Simulation summary

Formula & Symmetry & System & Theory & Remark & Surface energy γ [J m⁻²] \\
\hline
(021) MoBi2O6 surface & Cmce & - & r2SCAN meta-GGA & perhaps lowered by a distortion & 0.5 \\
TlPd3O4 & Fm-3m & (331) surface & r2SCAN meta-GGA & may be polar & 1.3 \\